DFT results

FrCs₄AgBi₂ [R-3m], temperature: 300, doping: 20 by r2SCAN with spin-orbit coupling -> conductivity mass with 10²⁰ electrons per cm³ at 300 K 0.24 mₑ, peak power factor with electrons at 300 K for 10 fs 1.6 μW/(cm K²), peak power factor with electrons at 300 K for 10 fs along the best axis 1.6 μW/(cm K²), conductivity mass with 10²⁰ holes per cm³ at 300 K 1.40 mₑ, peak power factor with holes at 300 K for 10 fs 13.1 μW/(cm K²), peak power factor with holes at 300 K for 10 fs along the best axis 23.1 μW/(cm K²)